First-principles data

Ti on Zr's site next to interstitial O in monoclinic ZrO2 (P21/c) (charge -1, spin 1/2, about C1 symmetry, nucleus: Zr with 8 O at 2.07 to 2.36 Å, 2.2 Å from the atom with the most spin) was studied in hybrid DFT (HSE06) (remark: this charge is never the stable one), where its quadrupole coupling eQVzz/h of ⁹¹Zr equals 18.3 MHz, its field-gradient asymmetry η equals 0.25, its net spin on the atom (in its Voronoi cell) equals -0.014 electrons, its net s spin on the atom (in its PAW sphere) equals -0.003 electrons, its net p spin on the atom (in its PAW sphere) equals -0.001 electrons and its net d spin on the atom (in its PAW sphere) equals -0.010 electrons.